interstitial H near the Si(110)/SiO2 interface, 3.4 Å into the Si from interface 2, bonded to 2 Si at charge +1, bonded to 1 Si at charge -1, Fermi level at the VBM of Si, against H2 molecules by HSE06 (remark: one site in one model; its depth differs with its charge; not checked against measurements) -> formation energy (q = +1) 0.65 eV, formation energy (q = -1) 2.44 eV
Cu segregant at the N-terminated Ir(111)/TiN(111) coincidence interface, one solute atom per 1.02 nm², matched at 16:13 surface cells, rotated by 13.9°, TiN strained by 0.8% and 0.8% by RPBE (remark: the same calculation in r2SCAN missed its lab check; an idealized interface, with no sites tried inside the TiN) -> Rice-Wang ΔW_sep per solute, solute retained on the cleaved Ir surface (< 0 embrittling) -1.13 eV
otherwise H-covered Si(110), reaction Si2H6(g) → Si2H5* + H* (dissociative adsorption; Si2H5 goes to the Ge atom and H to the Si atom) at two bonded surface atoms (bare Si and bare Ge), 1.25 nm² cell by r2SCAN+rVV10 -> ZPE contribution to the surface reaction barrier E_a, referenced to the adsorbed reactant 0.00 eV, ZPE correction to the transition state energy, referenced to the separated reactants 0.02 eV, ZPE correction to the adsorption energy of the unreacted adsorbed state 0.03 eV, zero-point correction to ΔE_rxn, from the separated reactants to the product 0.07 eV
rearranged form of amorphous SiO2 with F, recoil ejection of F from the surface, kick along the outward normal to the F atom, which has 1 F-Si bond to the surface and is outermost, 1.45 nm² cell at 0 K, one trajectory after a recoil of 8.741 eV by r2SCAN molecular dynamics (remark: a learned potential made the glass) -> fluorine height increase Δh at 5.93 fs 0.54 angstrom, fluorine height increase Δh at 12.92 fs 1.06 angstrom, fluorine height increase Δh at 21.68 fs 1.58 angstrom, fluorine height increase Δh at 32.79 fs 2.07 angstrom, fluorine height increase Δh at 46.16 fs 2.55 angstrom, fluorine height increase Δh at 61.28 fs 3.02 angstrom
m-HfO2, ruthenium-on-hafnium substitution (Ru_Hf), in its lowest form at each charge by r2SCAN (remark: not checked against measurements) -> (0/-1) defect level above the top of the valence band 2.22 eV, shift per unit pressure of the (0/-1) defect level measured from the valence band edge, E_T − E_V 17 meV/GPa, shift per unit pressure of the (0/-1) trap depth measured from the conduction band edge, E_C − E_T -12 meV/GPa
gas-phase dissociative electron attachment e⁻ + TaMeCl → TaCl⁻ + CH3 by B2GP-PLYP-D3(BJ)//ωB97X-D3(BJ) (remark: not checked against measurements; includes a large, rough spin-orbit shift; a ground state's spin is unsure) -> thermochemical onset at 0 K 1.85 eV
single Co adatom on Cu(100) with 0.25 ML In substituted into the top layer by transition-state theory on r2SCAN+rVV10 (remark: not checked against measurements; the adatom is metastable, as it's lower once it enters or rearranges the surface; the added element's arrangement is assumed; the prefactor is assumed, and may be tenfold off) -> exchange rate per path with a surface atom at 25 °C 9.4e+06 s⁻¹, exchange rate per path with a surface atom at 100 °C 1.3e+08 s⁻¹, exchange rate per path with a surface atom at 250 °C 2.7e+09 s⁻¹, exchange rate per path with a surface atom at 400 °C 1.4e+10 s⁻¹
O vacancy with added S near the amorphous Al2O3/amorphous In3GaZn2O8 interface, 0.4 Å into the amorphous In3GaZn2O8 from interface 1 by HSE06 (remark: one site in one model; a lower structure may be missing; the passivant doesn't stay bonded at the defect; includes a wider rearrangement of the stack; an unsure charge correction; not checked against measurements) -> binding energy E_b referenced to an isolated S atom, positive for a bound state, for the Fermi level at the valence band maximum of amorphous In3GaZn2O8 6.20 eV, sulfur binding energy (positive when bound, relative to the free atom) for a midgap Fermi level in amorphous In3GaZn2O8 3.93 eV
lutetium silicide (LuSi) [Cmcm, #63], r2SCAN structure, axes c < a < b by HSE06 -> ρ₀λ product along a (constant mean free path approximation) 46.2 ×10⁻¹⁶ Ω m², (ρ₀λ)_b, constant mean free path 31.7 ×10⁻¹⁶ Ω m², ρλ along the c axis at constant λ 7.47 ×10⁻¹⁶ Ω m², ratio λ/⟨σ⟩ of mean free path to direction-averaged conductivity (constant λ) 16.0 ×10⁻¹⁶ Ω m²
OH on an AlN(0001) slab with NH2 on three out of four top Al atoms and NH3 on the others, coverage 1.00 per nm², intact by rev-vdW-DF2//r2SCAN+rVV10 (remark: not checked against measurements; the slab has an unscreened polarization field) -> adsorption energy E_ads (negative = exothermic) -0.97 eV
wurtzite-type GaN with calcium substituted on 8.33% and tin on 8.33% of the cation sites, stress-free, one quasi-random Ga40Ca4Sn4N48 cell by r2SCAN+rVV10 -> cell volume divided by the number of cation sites 24.08 Å^3, axial ratio c/a 1.617, average internal parameter u 0.3793
intermetallic TiAl [P4/mmm, #123], one S atom captured by the Al monovacancy by r2SCAN+rVV10 on rescaled r2SCAN geometries (remark: not checked against measurements; run without spin, though r2SCAN would give the crystal moments) -> log₁₀(N_vac/N_host) for a trapped S fraction of 0.5 at T = 100 °C -47.0, log₁₀(N_vac/N_host) for a trapped S fraction of 0.5 at T = 400 °C -26.9, log₁₀(N_vac/N_host) for a trapped S fraction of 0.5 at T = 800 °C -17.5
pristine Ru(0001), tetrakis(dimethylamido)hafnium adsorbed on a full inhibitor layer of 1-hexyne (bound by BuCCH → C6H9* + ½ H2; 6.3 per nm²), 1.57 nm² cell by rev-vdW-DF2//r2SCAN+rVV10 (remark: not checked against measurements) -> E_ads of the molecule (negative = bound) -0.53 eV
diamond-cubic Ge, substitutional manganese (Mn_Ge), net spin 3 μB at charge 0 and 4 μB at charge -1 by HSE06 (remark: may be a broken-symmetry spin state; such energies were too low in their lab check) -> vertical optical emission energy, conduction band to defect, charge 0 before capture 0.55 eV, vertical photoionization energy for electron emission from charge state -1 0.64 eV, classical (Franck-Condon) emission energy for radiative hole capture at charge -1 0.15 eV, Franck-Condon photoionization energy for hole release from charge 0 0.24 eV
polar orthorhombic (Pca21) HfO2 with Mg on 6.25% of the cation sites and compensating vacancies on 3.12% of the O sites, stress-free, one quasi-random Hf30Mg2O62 cell, single domain, axis 1 the long one and 3 along the polarization as counted from fluorite by LDA (remark: not checked against measurements) -> elastic stiffness coefficient c44 (Voigt notation) 79 GPa, elastic stiffness coefficient c55 (Voigt notation) 86 GPa, elastic stiffness coefficient c66 (Voigt notation) 113 GPa
Ge-H bond cleavage in GeH2(SiH3)-H (SiGe cluster model) by aqueous OH⁻, 3 further explicit waters, etchant at 1 mol/L, direct path with no adduct by DLPNO-CCSD(T)/CBS//B3LYP-D4 plus ωB97M-V/SMD solvation (remark: this method missed its lab check) -> ΔG of the reactant complex vs. separated reactants (25 °C) 30.2 kJ mol⁻¹, ΔG(INT) relative to isolated reactants (bond cleaved, new group on central atom, T = 25 °C) 124.5 kJ mol⁻¹, Gibbs free energy change from the isolated reactants to the second transition state (hydrogen transfer) at 25 °C 128.4 kJ mol⁻¹, relative free energy of the product complex (PC) at 25 °C, with the sum of the isolated reactants set to zero 21.7 kJ mol⁻¹